Formula, Symmetry, Case, Method, Remark, Electron affinity [eV]
orthorhombic perovskite CaCrO₃, -, "(001) face, 5.2 Å thick", DFT (r2SCAN), not the ground state, 4.63
B₂Ba₂CaS₆, #12, "(100) face, 9.9 Å thick", MS-PBEl, -, 1.72
Be₂HgS₄Zn, #8, "(010) face, 5.5 Å thick", hybrid DFT (HSE06), -, 3.44
CsS₂SeTi, #2, "(110) face, 3.4 Å thick", DFT (PBEsol), -, 3.33
AsKLi₂, #59, "(100) face, 8.9 Å thick", DFT-LDA, -, 2.83
Br₂CdO₂Sn₂, #12, "2D form, 3 layers thick", DFT (PBEsol), -, 3.77
AsSe₂, #12, "2D form, 3 layers thick", r2SCAN+rVV10, -, 4.34
alpha-OsP₄, #14, "(010) face, 4.7 Å thick", MVS, -, 5.12